Calculated properties

[optB88-vdW//r2SCAN+rVV10] amorphous HfO2 with 6.7 OH per 100 Å² of surface, reaction O-H* + MoCl5 → O-MoCl4* + HCl at a full inhibitor layer of bis(dimethylamino)dimethylsilane (bound by SiMe2(NMe2)2 + H* → SiC4H12N* + C2H7N; 1.7 per nm²), 1.19 nm² cell (remark: not checked against measurements; from a constrained structure, not a true saddle; one patch of a glass that a learned potential made): transition-state energy (relative to the separated reactants) = -0.53 eV, activation barrier (from the adsorbed state) = 0.37 eV, shift of the transition-state energy by the inhibitor (inhibited less uninhibited surface, each at its best site) = 1.35 eV